{"compound": "orthorhombic PtCoMnHf", "space_group": "Pmmm", "system": "(001)-plane biaxial strain: -1%", "method": "PBEsol", "V/N [A^3/atom]": 14.2}
{"compound": "tetragonal W12AlNb2", "space_group": "I4/m", "system": "+1.5% shear deformation between [110] and [001]", "method": "PBEsol", "DOS within ~0.4 eV of EF [states/eV per atom]": 0.562, "energy difference ΔE with respect to the unstrained lattice [meV/atom]": 1.364, "shear stress component [GPa]": 1.836}